* CdCr2S4 thiospinel: r2SCAN+rVV10 E_form -1.0 eV/atom
* B2 ScAl (Pm-3m, cubic): LAK E_form -0.5 eV/atom
* CoNb2O6 (Pbcn): PBEsol E_form -2.3 eV/atom
* K3SmGa3B12S12I (P6322, hexagonal): HSEsol E_form -0.9 eV/atom
* K2Ca(CO3)2 (R-3m): rev-vdW-DF2 E_form -2.1 eV/atom
* skutterudite IrAs3: revPBE+D3 E_form -0.4 eV/atom
* Tl2S (R3, rhombohedral): revPBE E_form -0.4 eV/atom [lab value: Tl2S (R-3): formation enthalpy -97.1 kJ/mol (298 K)]
* CoS2 (Pa-3): rVV10 E_form -0.4 eV/atom [lab value: formation enthalpy -32.1 kcal/mol (cattierite, 298 K)]